Calculated properties

r2SCAN+rVV10 gives a shorted capacitor of polar (Pca21) Hf0.5Zr0.5O2 (001) between Ta-ended TaN(111) electrodes (8 cation planes thick, ordered alloy, rock-salt TaN strained to fit the film, abrupt single-domain model, polarization counted from cubic fluorite, polarized from bottom to top, with one O vacancy in the outermost layer at the bottom interface, one per 79 Å², neutral cell) (remark: not checked against measurements; an electrode reconstructed) a defect-induced Bader electron gain of the bottom electrode's own atoms of 1.04 and a Bader electron transfer ΔN (defect → top-electrode atoms) of -0.01.

r2SCAN+rVV10 gives a RhAl(110)/Pca2_1-Hf0.5Zr0.5O2(001)/RhAl(110) heterostructure under short-circuit boundary conditions (8 cation planes thick, ordered alloy, CsCl-type RhAl strained to fit the film, abrupt single-domain model, polarization counted from cubic fluorite, polarized from bottom to top, with one O moved from the film's outermost layer into the electrode at the bottom interface, one per 79 Å², neutral cell) (remark: not checked against measurements; an electrode reconstructed) a defect-induced Bader electron gain of the bottom electrode's own atoms of -0.39, a Bader electron transfer ΔN (defect → top-electrode atoms) of -0.14, a Bader charge of the moved O of -1.57 e and a depth of the moved O past the electrode's first metal plane of 1.11 Å.